Computed values

Q: What does DFT-r2SCAN give for Ru₂PtAg intermetallic (space group P3m1) ((0001) plane strained biaxially by -3%)?
A: The perpendicular strain ε_⊥ along the (0001) normal is 2.413 %.

Task: estimate the MACE-MPA-0 (machine-learned potential) result for the platinum lithium silicide PtLiSi (space group F-43m) ((001) plane strained biaxially by +1%) (remark: without LO-TO splitting).
Answer: highest Γ-point phonon frequency 433 cm-1

Task: estimate the r²SCAN+rVV10 result for SnSeTe (space group P3m1).
Answer: N(E) within ~0.2 eV of E_F 0.354 states/eV per atom and mean Fermi speed 5.704 10⁵ m/s

Task: estimate the DFT (LDA) result for Al3B5As8 (space group Pm).
Answer: volume 16 Å³ per atom